DFT results

* monoclinic ordered Cd0.75Zn0.25Se0.75Te0.25 (Cm): DFT (PBEsol) me* 0.06 m_0
* orthorhombic PbCd2Se3 (Imm2): rev-vdW-DF2 enthalpy of formation -0.5 eV/atom
* rhombohedral VSn2S6 (R-3): r2SCAN+D3(BJ) electronic DOS in a window of about ±0.2 eV centered on the Fermi energy 0.361 states/eV per atom
* orthorhombic K4IBrCl2F4 (Amm2), (001) plane strained biaxially by -3%: DFT (r2SCAN) (remark: without LO-TO splitting) highest optical phonon frequency at Γ 367 1/cm